{"compound": "HfTi2N3", "space_group": "P2/m", "system": "neutral N vacancy (site 3 of 4), 24-atom cell", "method": "r2SCAN+SOC", "mean density of states in a window of roughly ±0.4 eV centred on EF [states/eV per atom]": 0.404}
{"compound": "B3N2P", "space_group": "Imm2", "system": "(100) surface, 8.3 Å film", "method": "DFT (LDA)", "computed energy band gap [eV]": 1.5}